Simulation summary

Y₂SrSe₂S₂ in P2 (2/2 superlattice) was studied in PET-MAD-S 1.6+D3(BJ) (machine-learned potential), where its shear modulus (Hill average) equals 32.17 GPa, its Young's modulus (Hill average) equals 78.25 GPa, its Poisson's ratio (Hill average) equals 0.216, its longitudinal speed of sound in a polycrystal equals 4.655 km/s, its transverse speed of sound in a polycrystal equals 2.801 km/s and its elastic Debye temperature equals 303.0 K.
Within GGA-PBEsol, GaYSi₂ in P4/mmm is found to have a density of states within about 0.4 eV of the Fermi level of 0.386 states/eV per atom, a shear modulus (Hill average) of 43.26 GPa, a Young's modulus (Hill average) of 111.4 GPa, an elastic constant C11 of 131.8 GPa, an elastic constant C12 of 62.03 GPa and an elastic constant C13 of 69.00 GPa.
GaRbS₂ in Ama2 was studied in HSE06 hybrid DFT, where its computed band gap equals 4.02 eV.
Within r2SCAN meta-GGA, Cd₂Zn₂Mg₂S₄TeSe in Cm (2/2 superlattice) is found to have a hole mass (harmonic mean over directions) of 0.417 m_e.
Within rVV10, NbSeS in C2/m is found to have a formation energy of -0.96 eV per atom.
bct Sn in I4/mmm was studied in r2SCAN meta-GGA, where its elastic constant C33 equals 66.39 GPa, its elastic constant C44 equals 9.50 GPa and its Poisson's ratio (Hill average) equals 0.400. Experiment gives Sn (I41/amd) a Poisson's ratio of 0.33 (293 K, annealed).
Within GGA-PBEsol, GaInK₂S₄ in P1 (2/2 superlattice) is found to have a volume of 31.6 Å³ per atom.
MnB₂ in P6/mmm was studied in LDA+SOC (remark: not the ground state), where its computed band gap equals 0.00 eV. Experiment gives MnB2 (P6/mmm) a band gap of 0 eV (a metal, no gap).
Within EAM (force field), Cu₂Co in Cmcm is found to have a volume of 11.7 Å³ per atom.
ZnBaO₂ in R3̄m was studied in GGA-PBEsol, where its median energy of the optical transitions equals 7.405 eV.
wurtzite GaN in P63mc was studied in AK13, where its mean electron effective mass equals 0.22 electron masses. Experiment gives it an electron mass of 0.2 m_e (wurtzite, at band edge).
Mg₂SrGe₂ in I4/mmm was studied in PET-OMat-S (machine-learned potential), where its volume equals 23.8 Å³ per atom.